Calculated properties

compound, symmetry, system, theory, result
Ti2Mn2GeAs, Pmc21, -, r2SCAN, bulk modulus 104 GPa
barium iron oxide (Ba2Fe2O5), Cccm, -, r2SCAN+U, bulk modulus 113 GPa
Se1 Te1 Tl1 Y1, P6_3mc, -, HSE06, theoretical least direct gap 2.54 eV; theoretical band gap with spin-orbit coupling 1.19 eV
tapiolite FeTa2O6, -, -, r2SCAN+rVV10, shear modulus 87 GPa; Young's modulus 229 GPa
Ba1 Cs2 Ga4 O32 Sb8 Zn4, P1, -, r2SCAN, net moment 0.0 μB/atom
Zr3N2Se2, P63/mmc, (0001) surface, r2SCAN, work function 5.3 eV
Ni3Ga2Ge, P6/mmm, -, r2SCAN, energy above competing phases 40 meV/atom; states at Fermi level 0.53 per eV per atom
yttrium hafnium zirconium nitride (YHf2ZrN5), Cmcm, -, r2SCANh, theoretical least direct gap 1.39 eV; density 8.88 g/cm³; energy above competing phases -29 meV/atom
α-LiGaO2, -, (0001) slab, r2SCAN+rVV10, ionization energy 4.1 eV
Ga1 I1 Na2 O6, P2_1/c, -, HSEsol, net moment 0.0 μB/atom
Bi12 Ca16 S20 Sc15 Ta1, R3m, -, r2SCAN+rVV10, volume 23 Å³/atom
As4 Cl1 Cs3 O12 Ta2, P-3, -, r2SCAN, shear modulus 17 GPa; Young's modulus 41 GPa
VZn2Ga intermetallic, P4/mmm, -, r2SCAN, largest atomic moment 1.24 μB; magnetisation 0.00 T; size of the spin polarisation at Fermi level 0.00 %; lead of parallel spins over the best other order -22.9 meV per magnetic atom
RaAcS2, R-3m, -, PBEsol, bulk modulus 61 GPa
half-Heusler ScRhTe, -, "(110) slab, sites: 1", the study of adsorption in the RPA (on RPBE's orbitals and r2SCAN+rVV10's structures), adsorption energy of H in the RPA -0.26 eV
As9 B1 Fe1 Ga7 O36, C2, -, r2SCAN+U, energy of formation -1.7 eV/atom